Computed values

NbAs (I41md), free-standing 0.69 nm thick (100) film, 4 atomic layers, with 2.4 F atoms/nm² adsorbed in an ordered layer on the top face, 300 K, current along [010] | PBEsol on rescaled r2SCAN geometries (remark: not checked against measurements; a slightly lower magnetic state may exist) | Sharvin conductance per unit width: 3.16 G₀/nm | area-specific ballistic conductance G_bal/A: 0.356 ×10¹⁵ S/m² | ratio of ballistic conductance per cross-sectional area to that of the bulk: 6.56 | conductivity relative to bulk at the same constant relaxation time: 2.93
Os (P63/mmc), free-standing 0.65 nm thick (0001) film, 3 atomic layers, with 7.7 N atoms/nm² adsorbed in an ordered layer on the top face, 300 K, current along [11-20] | RPBE on rescaled r2SCAN geometries (remark: not checked against measurements) | Sharvin conductance per unit width: 9.42 G₀/nm | area-specific ballistic conductance G_bal/A: 1.12 ×10¹⁵ S/m² | ratio of ballistic conductance per cross-sectional area to that of the bulk: 0.956 | conductivity relative to bulk at the same constant relaxation time: 0.549 | G_bal/G_bal,clean along the same crystal direction: 0.760
TaC (Fm-3m), free-standing 1.16 nm thick (111) film, 9 atomic layers, both faces Ta-terminated, 300 K, current along [1-21] | PBEsol on rescaled r2SCAN geometries (remark: not checked against measurements) | Sharvin conductance per unit width: 6.07 G₀/nm | area-specific ballistic conductance G_bal/A: 0.408 ×10¹⁵ S/m² | ratio of ballistic conductance per cross-sectional area to that of the bulk: 0.365 | conductivity relative to bulk at the same constant relaxation time: 0.159
Al3 Pt2 (P3̄m1, trigonal), free-standing (101̄0) slab, 1.9 nm thick,, 16 atomic layers, both faces Al-terminated, 300 K, current along [0001] | r²SCAN (remark: not checked against measurements) | Sharvin conductance per unit width: 6.17 G₀/nm | area-specific ballistic conductance G_bal/A: 0.252 ×10¹⁵ S/m² | ratio of ballistic conductance per cross-sectional area to that of the bulk: 0.787 | conductivity relative to bulk at the same constant relaxation time: 0.644
Mo1 P1 (P6̄m2, hexagonal), free-standing (112̄0) slab, 0.65 nm thick,, 4 atomic layers, with 5.6 F atoms/nm² adsorbed in an ordered layer on the top face, 300 K, current along [1-100] | RPBE on rescaled r2SCAN geometries (remark: not checked against measurements; very sensitive to the Fermi level) | ballistic conductance per unit width at E − EF = -0.2 eV: 2.38 G₀/nm | ballistic conductance per unit width at E − EF = -0.1 eV: 2.12 G₀/nm | ballistic conductance per unit width at E − EF = +0.1 eV: 0.929 G₀/nm | ballistic conductance per unit width at E − EF = +0.2 eV: 2.15 G₀/nm
Mo (Im3̄m, cubic), free-standing (111) slab, 0.46 nm thick,, 5 atomic layers, 300 K, current along [1-21] | r²SCAN (remark: not checked against measurements; very sensitive to the Fermi level) | Sharvin conductance per unit width: 1.33 G₀/nm | area-specific ballistic conductance G_bal/A: 0.226 ×10¹⁵ S/m² | ratio of ballistic conductance per cross-sectional area to that of the bulk: 0.189 | conductivity relative to bulk at the same constant relaxation time: 0.0541
Pt2Si (I4/mmm), free-standing 1.83 nm thick (112) film, 9 atomic layers, 300 K, current along [1-10] | RPBE on rescaled r2SCAN geometries (remark: not checked against measurements) | ballistic conductance per unit width at E − EF = -0.2 eV: 7.78 G₀/nm | ballistic conductance per unit width at E − EF = -0.1 eV: 8.39 G₀/nm | ballistic conductance per unit width at E − EF = +0.1 eV: 9.14 G₀/nm | ballistic conductance per unit width at E − EF = +0.2 eV: 9.20 G₀/nm
Pt (Fm3̄m, cubic), free-standing (111) slab, 1.13 nm thick,, 5 atomic layers, with 7.5 F atoms/nm² adsorbed in an ordered layer on the top face, 300 K, current along [1-21] | RPBE on rescaled PBEsol geometries (remark: not checked against measurements) | ballistic conductance per unit width at E − EF = -0.2 eV: 22.9 G₀/nm | ballistic conductance per unit width at E − EF = -0.1 eV: 22.3 G₀/nm | ballistic conductance per unit width at E − EF = +0.1 eV: 18.4 G₀/nm | ballistic conductance per unit width at E − EF = +0.2 eV: 15.9 G₀/nm